According to rev-vdW-DF2, Hf(MeCp)2 adsorbed on Hf/N-terminated HfN(100) has a shortest Hf-N distance (adsorbate Hf, surface N) of 2.21 Å, a nearest-neighbor distance from adsorbate Hf to surface Hf of 3.29 Å, a shortest C-Hf distance (adsorbate C, surface Hf) of 2.50 Å, a shortest H-Hf distance (adsorbate H, surface Hf) of 2.22 Å, a maximum Hf–C bond distance in the adsorbate of 2.69 Å and a longest C–C bond in the adsorbed species of 1.50 Å.